First-principles data

siloxane-bridged (0001) surface of α-quartz SiO2, initially bare, after substitution of 2 F for each of 1.4 O atoms per nm², 1.44 nm² surface cell by r²SCAN+rVV10 -> total number of ruptured back bonds in the cell 0.0
anatase TiO2(101) following replacement of oxygen by fluorine on the bare surface, 5.2 O/nm² removed and 2 F added per O, 1.16 nm² surface cell by r²SCAN+rVV10 -> total number of ruptured back bonds in the cell 0.0
initially bare cubic TaN(100), after replacing 1.3 N per nm² by O, 0.77 nm² surface cell by r²SCAN+rVV10 (remark: a rebuilt layer, which a real surface needn't reach; r2SCAN+rVV10's magnetism here may be an artefact; the starting surface has a lower form) -> total number of ruptured back bonds in the cell 1
initially bare wurtzite ZnO(10-10), after replacing 0.7 O per nm² by S, 1.34 nm² cell by r²SCAN+rVV10 -> total number of ruptured back bonds in the cell 0.0